- alpha-TiNBr: r²SCAN+rVV10 enthalpy of formation -1.64 eV per atom
- SrLiP (Pnma): PBEsol enthalpy of formation -1.01 eV per atom
- ordered Ba0.5Ca0.5Au (Pmmn): r2SCAN enthalpy of formation -0.79 eV per atom
- Ra2SrBr6 (Immm): r²SCAN+rVV10 enthalpy of formation -2.45 eV per atom
- ZnCd2Si2O7 (P-421m): r2SCAN enthalpy of formation -2.18 eV per atom
- In2Ca3P4 (Pnnm): r2SCAN enthalpy of formation -1.02 eV per atom
- Ta3Rb4SbO12 (C2): r2SCAN enthalpy of formation -2.58 eV per atom
- K3OBr (C2/m): vdW-DF-cx enthalpy of formation -1.37 eV per atom
- InCsSe2 (I-42d): r²SCAN+rVV10 enthalpy of formation -1.10 eV per atom
- ScCsS2 (P63/mmc): r²SCAN+rVV10 enthalpy of formation -2.01 eV per atom
- ZnNaBN2 (I-4m2): HSE06 enthalpy of formation -0.32 eV per atom
- TiTaC2 (R-3m): r2SCAN enthalpy of formation -0.90 eV per atom
- In3Si2H2S3 (P21/m): r²SCAN+rVV10 enthalpy of formation -0.39 eV per atom
- ordered Ga0.5Al0.5 (P4/nmm): PBEsol enthalpy of formation 0.02 eV per atom
- LiS4Cl (C2): r²SCAN+rVV10 enthalpy of formation -0.62 eV per atom
- maslovite (PtBiTe): r2SCAN enthalpy of formation -0.36 eV per atom
- Sc2O2ICl (P4mm): r²SCAN+D4 enthalpy of formation -3.01 eV per atom
- AcCl3 (P63/m): r²SCANh enthalpy of formation -2.93 eV per atom
- T-CuLa2O4 (I4/mmm): r²SCAN+rVV10 enthalpy of formation -2.91 eV per atom
- Cd5Zr2Se4Cl10 (P2): r²SCAN+rVV10 enthalpy of formation -1.49 eV per atom
- MgCs4Ge3Cl12 (R3m): r²SCAN+rVV10 enthalpy of formation -1.76 eV per atom
- Li18Cu12P13 (R3): r2SCAN enthalpy of formation -0.49 eV per atom
- ScAgSe2 (Fd-3m): r²SCAN+rVV10 enthalpy of formation -1.25 eV per atom
- ScBeON (P3m1): r2SCAN enthalpy of formation -2.38 eV per atom